Computed values

When ZrIr6Al [P4/mmm] is calculated with M06-SX, the calculated energy band gap is 0.0 eV. We ran HSE12 on MgV2O6 [P-31m] and found that its calculated energy band gap is 3.4 eV. We ran HSE on Sr2Y2O4IBr [No. 99] and found that its calculated energy band gap is 3.8 eV. We ran GGA-PBEsol on BaLa2MgS5 [No. 140] and found that its calculated energy band gap is 1.2 eV.